DFT results

compound; symmetry; method; computed VBM–CBM gap [eV]
Sr2VO(PO4)2; Cc; r2SCAN+U; 1.41
Li3AgMn2S4; I-4; BEEF-vdW; 2.08